| formula | space group | theory | remark | enthalpy of formation [eV atom⁻¹] |
|---|---|---|---|---|
| trigonal HfSiC2 | P3m1 | DFT-PBEsol | doubtful: it includes the strain energy of another functional's geometry | -0.02 |